{"formula": "monoclinic HfO2", "case": "Sr on the Hf site adjacent to interstitial Li, charge 0, spin 1/2, about C1 symmetry, nucleus: Sr with 7 O at 2.27 to 2.52 Å, part of the defect, 4.43 Å from the atom with the most spin", "xc": "DD-PBE0 on HSE06 geometries", "remark": "this charge is never the stable one", "⁸⁷Sr quadrupole coupling e²Qq/h [MHz]": 81.1, "site spin magnetisation (Voronoi-cell integration) [electrons]": 0.010}